First-principles data

* Rb$_2$LiCu$_5$Se$_6$ (No. 115): r²SCAN, for the best-conducting or the mean polarisation lowest plasmon energy (best-conducting or mean polarization) 2.03 eV
* Ta2IrAl3 (P63/mmc), gap: HSE06: PBEsol, with independent particles thickness needed to block 193 nm light to OD 3 48 nm, film n at 193 nm 2.04, imaginary part of the film's refractive index at 193 nm 2.18
* Mg$_2$La$_3$N$_4$ (R-3m), gap: HSE06, wavelength: 193, period: 100, width: 30, height: 150: an index that was given by hand (remark: with an index that was given by hand) WGP ER (λ = 193 nm) 45.5 dB, wire-grid transmission for the passed polarisation at 193 nm 27 %, film n at 193 nm 2.24, imaginary part of the film's refractive index at 193 nm 1.23
* Ga$_2$SbSe$_2$ (R-3m): r²SCAN+rVV10 shear modulus 16 GPa, elastic modulus 40 GPa
* VTi$_2$B$_4$C (R-3m): r²SCAN formation energy -0.94 eV atom⁻¹
* WC-type osmium monoboride: r²SCAN crystallographic density D$_x$ 16.18 g/cm^3, E$_{compound}$ − E$_{competing}$ phases -16 meV atom⁻¹, E$_{coh}$ 7.42 eV atom⁻¹, DOS at the Fermi level 0.24 per eV per atom
* ZnSb2O4 (P42/mbc): r²SCAN with independent particles and HSE06's gap, where absorption reaches 1 per μm (remark: by direct transitions alone, 0.14 eV above the indirect gap) optical absorption edge taken at α = 1 μm⁻¹ 3.84 eV
* WVO$_5$ (P4/nmm): r²SCAN+U (remark: the magnetic order is undecided) maximum magnetic moment on an individual atom 0.64 μ_B, volume magnetization μ$_{0M}$ 0.13 T, unsigned degree of spin polarisation at E$_F$ 100 %, magnetic energy difference ΔE = E$_{other}$ − E$_{FM}$ (lowest-energy other order) 1.4 meV per magnetic atom
* erbium aluminum garnet (Er$_3$Al$_5$O$_{12}$) (Ia-3d): PBE0 formation energy -3.46 eV atom⁻¹
* TiZnCu$_2$S$_4$ (P-42m): HSEsol formation energy -0.82 eV atom⁻¹
* CdCaF$_4$ (I4$_1$/amd): r²SCAN net spin moment 0.00 μB per atom
* Hf3InB4 (P-6m2): r²SCAN net spin moment 0.00 μB per atom